At the GGA-PBE level, PbAg (space group Pm-3m) shows a bulk modulus K of 54 GPa.

According to RPBE, SnBi2PbO6 (space group R3) (+2% biaxial strain in the (10-10) plane, other dimensions held) has a calculated min. direct gap of 2.463 eV.

According to SevenNet-l3i5 (machine-learned potential), Fe3SSe2 (space group P-3m1) has a formation enthalpy of -0.14 eV/atom.

According to GFN1-xTB (tight binding), rutile TiO2 (space group P42/mnm) has an electron band mass of 1.16 mₑ. Experimentally, TiO2 (anatase, I41/amd) has an electron mass of 1 m_e (smallest effective mass, slightly oxygen-deficient).

At the HSE06@PBE level, Hf2SnSrO6 (space group P4/mmm) (at 2 GPa) shows a calculated VBM–CBM gap of 4.16 eV.

According to LDA, zirconium ditelluride (ZrTe2) (space group P-3m1) (+0.75% biaxial strain in the (0001) plane) has a N(E) within ~0.2 eV of E_F of 0.329 states/eV per atom, a mean Fermi speed of 5.355 10⁵ m/s, a strain energy per atom of 0.936 meV atom⁻¹ and a direction-averaged in-plane stress σ_ip (positive for tension) of 0.698 GPa.

At the r²SCAN level, anatase hafnia (space group I4_1/amd) shows a calculated VBM–CBM gap of 5.06 eV. As measured, HfO2 (phase not stated) has a band gap of 5.68 eV (approximate value).

At the PET-OMat-S (machine-learned potential) level, Fe2OSe (space group I-4m2) (remark: not the ground state) shows an average volume per atom of 15.7 Å³/atom.